Computed values

At the PBEsol ΔSCF on r2SCAN+rVV10 geometries level, a surface Cu atom (bonded to 9 Cu, and to N of the adsorbate; 0.3 Å above the adsorbate-free surface's top heavy atom; one of 2 alike) beside intact adsorbed Ti(NMe2)4 on clean Cu(111) (adsorbate coverage of 0.67 per nm²) (remark: its lab check passed, but had no case like this) shows a Cu 2p3/2 core-level binding energy relative to E_F (calibrated against one experimental peak) of 932.58 eV and a ΔBE(Cu 2p3/2) vs. the substrate peak of -0.23 eV.
At the PBEsol ΔSCF on r2SCAN+rVV10 geometries level, a surface Cu atom (bonded to O, and to O of the adsorbate; 0.6 Å below the adsorbate-free surface's top heavy atom) beside intact adsorbed HCOOH on bare Cu2O(111) (coverage 0.81 per nm²) (remark: its lab check passed, but had no case like this; another termination may be more stable; the surface is metastable, as it has a lower form; partly dissociated, with a bond stretched by over 18%; includes a rearrangement of the slab; its calibration, in a metal, may not carry over; less sure for a transition metal in a compound) shows an E_B(Cu 2p3/2) (adsorbate-free surface E_vac = 0, calibrated to one experimental line) of 937.62 eV.